{"compound": "IrCu2Ga7", "space_group": "P4/mnc", "method": "DFT-r2SCAN", "magnetic moment [μ_B/atom]": 0.00}